First-principles data

O vacancy in the interfacial region of orthorhombic Hf₀.₅Zr₀.₅O₂(100) on amorphous SiO₂, 5.7 Å into the amorphous SiO2 from interface 1 / HISS (remark: one site in one model; includes a wider rearrangement of the stack; the same calculation in HSE06 missed its lab check) / transition level above valence band of orthorhombic Hf0.5Zr0.5O2 (+2/0) 3.80 eV
H interstitial near the o-Hf₀.₅Zr₀.₅O₂(100)/a-Al₂O₃ interface, 1.4 Å into the amorphous Al2O3 from interface 1, bonded to 1 O at charge +1, bonded to 1 Hf + 1 Zr at charge -1 / TASK (remark: one site in one model; a metastable level in HSE06; the H stays a proton, with its electrons on the stack's own atoms; its depth differs with its charge; the same calculation in HSE06 missed its lab check) / transition level above valence band of orthorhombic Hf0.5Zr0.5O2 (+1/0) 4.96 eV / transition level above valence band of orthorhombic Hf0.5Zr0.5O2 (0/-1) 2.44 eV